gaseous Mo(iBu)F5
functional: PBE0-D3(BJ)
Mo-C bond length (central atom to ligand): 2.117 Å
minimum Mo-F distance from the central atom to a ligand: 1.837 Å
d<sub>max</sub>(Mo-F), center to ligand: 1.857 Å
IAO charge on the central Mo: 2.15 e
QTAIM charge on the central Mo: 2.91 e

transition state of the gas-phase reaction MoH2Cp2 + Si(NH2)4 → MoH2(NHSi(NH2)3)Cp + CpH, singlet path; second reactant: a molecular model of an amino group; surface modeled: silicon nitride
functional: ωB97X-D3(BJ)
remark: another of the model's groups binds in the highest saddle, which may lie too low
Mo-C distance (breaking bond): 2.85 Å
Mo-C Mayer bond order (breaking bond): 0.46
H-N distance (breaking bond): 1.42 Å
H-N Mayer bond order (breaking bond): 0.31
r_Mo–N (forming bond): 2.14 Å
MBO of the forming Mo–N bond: 0.65